Calculated properties

tantalum pentoxide (Ta₂O₅) (space group Pmm2, No. 25) (+2% biaxial strain parallel to (001)) was studied in PBEsol, where its distance from tantalum to the furthest atom in its first coordination sphere equals 2.528 Å and its εzz (z normal to the (001) plane) equals -1.140 %.